LAK on r²SCAN geometries run on amorphous InGaZnO4 of low density (5.53 g/cm³), In atom (bonded to 5 O; 3.89 Å from the defect) at an O vacancy (charge 0; the missing O was bonded to 1 Ga and 2 Zn; nearest metals Zn at 1.7 Å, Ga at 1.9 Å, Zn at 2.5 Å, Zn at 3.3 Å and Ga at 3.8 Å) (remark: such values missed their lab check, which had only other elements; a learned potential made the glass; it may ionize in a larger cell) finished: ¹¹⁵In quadrupole coupling C_Q (eQV_zz/h) = -219 MHz